Computed values

formula, symmetry, case, theory, bulk modulus K [GPa]
IrRhSi2, P2_1/m, 1:1 superlattice, PET-OMat-S (machine-learned potential), 200
As2CdFr2Zn, P-6m2, 1:1 superlattice, HSE06, 28
NZr3, R-3c, -, SevenNet-l3i5 (machine-learned potential), 136
Cu6InTi, P2_1/m, 2:2 superlattice, PET-OMAD-S (machine-learned potential), 134
Ag2AlLaPb, P4/mmm, 2:2 superlattice, PET-OMat-S (machine-learned potential), 62
PtRhV10, Pmma, 2:2 superlattice, PET-OMat-S (machine-learned potential), 199
CoFeTa2Zr2, P42_12, 1:1 superlattice, EAM (force field), 154
Co3Ga4Mn, P4/mmm, -, PET-OMat-S (machine-learned potential), 148
CrNi6W, P4/mmm, 1:1 superlattice, PET-OMat-S (machine-learned potential), 209
Sr6SeTeS4, C2, -, PET-OMat-S (machine-learned potential), 43
MoPt2-type Pt2V, Immm, -, r2SCAN, 270
Cu3Ni3Rh2, Pmmm, 1:1 superlattice, PET-OMat-S (machine-learned potential), 181
Ba2Cu2La2S3Se3, Pm, 1:1 superlattice, PET-MAD-S 1.6 (machine-learned potential), 46
CCuInTbY, Pmm2, 2:2 superlattice, SevenNet-0 (machine-learned potential), 84
CuGaHg2S2Se2, Cm, 2:2 superlattice, SevenNet-0 (machine-learned potential), 52
B4HfZr, P6/mmm, 1:1 superlattice, optB88-vdW, 245